Task: estimate the PBEsol+DMFT result for Ni2La2SbP (P-6m2).
Answer: largest long-lived d-shell local moment in the paramagnetic state 0.060 Bohr magnetons and instantaneous d-shell moment (maximum over sites) 0.999 Bohr magnetons

Q: What does PBEsol+DMFT give for Hf2TaNbO8 (hafnium tantalum niobium oxide) (Cmm2)?
A: The largest long-lived d-shell local moment in the paramagnetic state is 1.612 Bohr magnetons and the instantaneous d-shell moment (maximum over sites) is 1.979 Bohr magnetons.

Task: estimate the PBEsol+DMFT result for a (0 1 0) slab of FeMnSc2CGe2 (Cm) (5.5 Å thick film).
Answer: largest long-lived d-shell local moment in the paramagnetic state 1.968 Bohr magnetons and instantaneous d-shell moment (maximum over sites) 2.615 Bohr magnetons

Q: What does PBEsol+DMFT give for a (0 1 0) slab of intermetallic CrFe2Rh3 (Cmmm) (5.6 Å thick film)?
A: The largest long-lived d-shell local moment in the paramagnetic state is 3.446 Bohr magnetons and the instantaneous d-shell moment (maximum over sites) is 3.735 Bohr magnetons.

Task: estimate the PBEsol+DMFT result for MgV2O4 (magnesium vanadium oxide) (R3m).
Answer: largest long-lived d-shell local moment in the paramagnetic state 1.921 Bohr magnetons and instantaneous d-shell moment (maximum over sites) 2.136 Bohr magnetons

Q: What does PBEsol+DMFT give for V2Mo2S5Te3 (P3m1)?
A: The largest long-lived d-shell local moment in the paramagnetic state is 0.648 Bohr magnetons and the instantaneous d-shell moment (maximum over sites) is 1.923 Bohr magnetons.

Task: estimate the PBEsol+DMFT result for a neutral Ir vacancy (next to 8 Co and 4 Rh) in Ir2RhCo4Ni (P4/mmm) (32-atom cell).
Answer: largest long-lived d-shell local moment in the paramagnetic state 0.741 Bohr magnetons and instantaneous d-shell moment (maximum over sites) 1.636 Bohr magnetons

Q: What does PBEsol+DMFT give for a Mn-on-Co substitution in NiCoY2B2N2 (P-4m2) (substituted fraction x = 1/4)?
A: The largest long-lived d-shell local moment in the paramagnetic state is 0.354 Bohr magnetons and the instantaneous d-shell moment (maximum over sites) is 2.012 Bohr magnetons.

Q: What does PBEsol+DMFT give for VSe2H (R3m)?
A: The largest long-lived d-shell local moment in the paramagnetic state is 0.000 Bohr magnetons and the instantaneous d-shell moment (maximum over sites) is 1.760 Bohr magnetons.

Task: estimate the PBEsol+DMFT result for P substituting for O in CuO (P42/mmc) (5% P).
Answer: largest long-lived d-shell local moment in the paramagnetic state 0.815 Bohr magnetons and instantaneous d-shell moment (maximum over sites) 0.943 Bohr magnetons

Q: What does PBEsol+DMFT give for HFeO2 (P1)?
A: The largest long-lived d-shell local moment in the paramagnetic state is 4.714 Bohr magnetons and the instantaneous d-shell moment (maximum over sites) is 4.740 Bohr magnetons.

Task: estimate the PBEsol+DMFT result for ZrTiCuAu3 (Imm2).
Answer: largest long-lived d-shell local moment in the paramagnetic state 0.713 Bohr magnetons, instantaneous d-shell moment (maximum over sites) 1.742 Bohr magnetons and quasi-particle mass in units of the bare band mass 1.662